Task: estimate the r2SCAN+rVV10 with HSE06 band edges result for Cmc21 Ca3Ti2O7(100) on Cmc21 Bi2GeO5(100) (remark: this method missed its lab check).
Answer: valence band offset ΔEv (positive if lower in Bi2GeO5) 0.13 eV and conduction band offset ΔEc (positive if lower in Bi2GeO5) 0.73 eV

Task: estimate the r2SCAN+rVV10 with HSE06 band edges result for the tetragonal AgInS2(101)/tetragonal ZnSnAs2(101) heterojunction, fit 2 (remark: this method missed its lab check).
Answer: valence band offset ΔEv (positive if lower in ZnSnAs2) -0.64 eV and conduction band offset ΔEc (positive if lower in ZnSnAs2) 0.17 eV

Q: What does r2SCAN+rVV10 with HSE06 band edges give for R-3m Ba3Nb2O8(0001) on R-3c InF3(01-12)?
A: The valence band offset ΔEv (positive if lower in InF3) is 3.03 eV and the conduction band offset ΔEc (positive if lower in InF3) is 2.78 eV.

Q: What does r2SCAN+rVV10 with HSE06 band edges give for R-3c LaAlO3(01-12) on Cmce Ta3I7(001)?
A: The valence band offset ΔEv (positive if lower in Ta3I7) is -0.23 eV and the conduction band offset ΔEc (positive if lower in Ta3I7) is 3.81 eV.

Task: estimate the r2SCAN+rVV10 with dielectric-dependent hybrid r2SCAN band edges result for the tetragonal CuGaS2(101)/tetragonal ZnGeP2(101) heterojunction, fit 2 (remark: this method missed its lab check).
Answer: valence band offset ΔEv (positive if lower in ZnGeP2) -0.49 eV and conduction band offset ΔEc (positive if lower in ZnGeP2) -0.08 eV

Q: What does r2SCAN+rVV10 with HSE06 band edges give for Cmc21 Bi2SiO5(100) on I4/mmm Sr2TiO4(001) (remark: this method missed its lab check)?
A: The valence band offset ΔEv (positive if lower in Sr2TiO4) is -0.10 eV and the conduction band offset ΔEc (positive if lower in Sr2TiO4) is 0.01 eV.

Q: What does r2SCAN+rVV10 with HSE06 band edges give for the pyrite-type PtAs2(110)/cubic RbGeI3(110) heterojunction?
A: The valence band offset ΔEv (positive if lower in RbGeI3) is -1.21 eV.

Task: estimate the HSE06 result for the tetragonal ZnGeAs2(100)/tetragonal ZnSnAs2(100) heterojunction, fit 3 (remark: not checked against measurements).
Answer: valence band offset ΔEv (positive if lower in ZnSnAs2) -0.05 eV and conduction band offset ΔEc (positive if lower in ZnSnAs2) 0.34 eV

Q: What does r2SCAN+rVV10 with HSE06 band edges give for Pnma Cd2GeAs4(001) on Pca21 HfO2(100)?
A: The valence band offset ΔEv (positive if lower in HfO2) is 3.55 eV and the conduction band offset ΔEc (positive if lower in HfO2) is -1.76 eV.

Q: What does r2SCAN+rVV10 with HSE06 band edges give for the monoclinic NiPS3(001)/trigonal GeO2(10-10) heterojunction?
A: The valence band offset ΔEv (positive if lower in GeO2) is 3.08 eV and the conduction band offset ΔEc (positive if lower in GeO2) is 0.58 eV.

Q: What does r2SCAN+rVV10 with HSE06 band edges give for the chalcopyrite CuBS2(101)/trigonal SiO2(10-10) heterojunction?
A: The valence band offset ΔEv (positive if lower in SiO2) is 3.70 eV and the conduction band offset ΔEc (positive if lower in SiO2) is -1.43 eV.

Task: estimate the r2SCAN+rVV10 with HSE06 band edges result for the cubic PbS(100)/tetragonal Ga2AsP(100) [zincblende (110)] heterojunction (remark: this method missed its lab check).
Answer: valence band offset ΔEv (positive if lower in Ga2AsP) 0.04 eV and conduction band offset ΔEc (positive if lower in Ga2AsP) -1.42 eV

Task: estimate the r2SCAN+rVV10 with HSE06 band edges result for P3121 BiPO4(10-10) on I41/amd YVO4(100).
Answer: valence band offset ΔEv (positive if lower in YVO4) 0.60 eV and conduction band offset ΔEc (positive if lower in YVO4) 1.06 eV

Q: What does r2SCAN+rVV10 give for the tetragonal CuAlSe2(110)/cubic Si(110) heterojunction (remark: not checked against measurements)?
A: The valence band offset ΔEv (positive if lower in Si) is -0.33 eV and the conduction band offset ΔEc (positive if lower in Si) is 0.45 eV.

Task: estimate the r2SCAN+rVV10 with HSE06 band edges result for I-42d MgSiAs2(001) on I-42d ZnSnP2(100), fit 3 (remark: not checked against measurements).
Answer: valence band offset ΔEv (positive if lower in ZnSnP2) 0.01 eV and conduction band offset ΔEc (positive if lower in ZnSnP2) 0.05 eV

Task: estimate the r2SCAN+rVV10 with HSE06 band edges result for the cubic GaSb(100)/tetragonal InGaSb2(001) [zincblende (100)] heterojunction, fit 4 (remark: not checked against measurements).
Answer: valence band offset ΔEv (positive if lower in InGaSb2) -0.06 eV

Q: What does r2SCAN+rVV10 with HSE06 band edges give for the SiC(111)B [F-43m]/monoclinic V2O5(001) heterojunction?
A: The valence band offset ΔEv (positive if lower in V2O5) is 1.52 eV and the conduction band offset ΔEc (positive if lower in V2O5) is 0.91 eV.

Task: estimate the r2SCAN+rVV10 with HSE06 band edges result for the SiC(111)B [F-43m]/cubic HfO2(111) heterojunction.
Answer: valence band offset ΔEv (positive if lower in HfO2) 3.93 eV and conduction band offset ΔEc (positive if lower in HfO2) 0.72 eV
Measurements on the interface of HfO2 with SiC (4H) find a conduction band offset of 1.1 eV (HfO2's edge is the higher). Measurements on the interface of SiC with HfO2 (amorphous) find a valence band offset of 1.74 eV (in size, film, approximate).

Task: estimate the r2SCAN+rVV10 with HSE06 band edges result for the cubic Li2Se(111)/tetragonal PdSe(110) heterojunction (remark: this method missed its lab check).
Answer: valence band offset ΔEv (positive if lower in PdSe) 0.52 eV

Task: estimate the r2SCAN+rVV10 with dielectric-dependent hybrid r2SCAN band edges result for the cubic InP(100)/tetragonal ZnSnAs2(100) heterojunction, fit 2 (remark: not checked against measurements).
Answer: valence band offset ΔEv (positive if lower in ZnSnAs2) -0.56 eV and conduction band offset ΔEc (positive if lower in ZnSnAs2) 0.35 eV

Q: What does r2SCAN+rVV10 with HSE06 band edges give for the orthorhombic As2O5(100)/chalcopyrite CuInTe2(001) heterojunction?
A: The valence band offset ΔEv (positive if lower in CuInTe2) is -3.43 eV and the conduction band offset ΔEc (positive if lower in CuInTe2) is -0.48 eV.

Q: What does r2SCAN+rVV10 with HSE06 band edges give for I41/amd TiO2(112) on P4/nmm BiOF(001) (remark: this method missed its lab check)?
A: The valence band offset ΔEv (positive if lower in BiOF) is 0.11 eV and the conduction band offset ΔEc (positive if lower in BiOF) is -0.38 eV.

Q: What does r2SCAN+rVV10 give for I-42d MgGeAs2(001) on F-43m InP(100) (remark: not checked against measurements)?
A: The valence band offset ΔEv (positive if lower in InP) is 0.16 eV.

Q: What does r2SCAN+rVV10 with HSE06 band edges give for Pbca ZnAs(001) on C2/c Ta2O5(100)?
A: The valence band offset ΔEv (positive if lower in Ta2O5) is 4.21 eV and the conduction band offset ΔEc (positive if lower in Ta2O5) is 0.45 eV.

Task: estimate the r2SCAN+rVV10 with HSE06 band edges result for the hexagonal WS2(0001)/trigonal GaPO4(0001) heterojunction.
Answer: valence band offset ΔEv (positive if lower in GaPO4) 2.55 eV and conduction band offset ΔEc (positive if lower in GaPO4) -2.66 eV

Task: estimate the r2SCAN+rVV10 with HSE06 band edges result for Pnma BiCuS2(001) on P42/ncm AuBr(001) (remark: this method missed its lab check).
Answer: valence band offset ΔEv (positive if lower in AuBr) -0.05 eV

Task: estimate the r2SCAN+rVV10 with HSE06 band edges result for P-4m2 AlGaAs2(001) [zincblende (100)] on Cmc21 SrBi2Ta2O9(100) (remark: this method missed its lab check).
Answer: valence band offset ΔEv (positive if lower in SrBi2Ta2O9) 2.87 eV and conduction band offset ΔEc (positive if lower in SrBi2Ta2O9) 0.87 eV

Task: estimate the r2SCAN+rVV10 with HSE06 band edges result for the trigonal La2O3(0001)/rhombohedral BiI3(0001) heterojunction (remark: this method missed its lab check).
Answer: valence band offset ΔEv (positive if lower in BiI3) -0.12 eV and conduction band offset ΔEc (positive if lower in BiI3) 3.36 eV

Task: estimate the r2SCAN+rVV10 with HSE06 band edges result for the CdSb-type ZnAs(001)/rhombohedral KTbS2(0001) heterojunction (remark: 4f levels left out).
Answer: valence band offset ΔEv (positive if lower in KTbS2) -0.70 eV and conduction band offset ΔEc (positive if lower in KTbS2) -2.93 eV

Task: estimate the r2SCAN+rVV10 with HSE06 band edges result for the wurtz-stannite Cu2ZnSiS4(010)/orthorhombic Cd2GeAs4(100) heterojunction.
Answer: valence band offset ΔEv (positive if lower in Cd2GeAs4) -0.63 eV and conduction band offset ΔEc (positive if lower in Cd2GeAs4) 1.34 eV

Q: What does r2SCAN+rVV10 with HSE06 band edges give for the orthorhombic Cd2GeAs4(001)/rhombohedral SrCeN2(10-14) heterojunction?
A: The valence band offset ΔEv (positive if lower in SrCeN2) is 1.27 eV and the conduction band offset ΔEc (positive if lower in SrCeN2) is 0.03 eV.

Task: estimate the r2SCAN+rVV10 with HSE06 band edges result for the tetragonal ZnSnAs2(100)/tetragonal AlInAs2(001) [zincblende (100)] heterojunction, fit 3 (remark: not checked against measurements).
Answer: valence band offset ΔEv (positive if lower in AlInAs2) 0.34 eV